According to r2SCAN meta-GGA, an O vacancy near the interface of SiO2 on GaN(1-100) (3.9 Å into the amorphous SiO2 from interface 1, at a site bonded to 2 Si) (remark: one site in one model; the same calculation in HSE06 missed its lab check) has a trap energy E_T − E_V for the +2/0 transition, with respect to the GaN valence band of 0.36 eV.
According to HSE06 hybrid DFT, the (Bi_Si–Si_i) defect complex in diamond cubic silicon (net magnetization 1 μB (q = +2), 0 μB (q = +1), metastable geometry for q = +2) (remark: one charge is never the lowest (negative U); the pair isn't bound at some charges) has a (2+/1+) defect level above the top of the valence band of 0.09 eV and a (2+/1+) defect level below the bottom of the conduction band of 1.05 eV.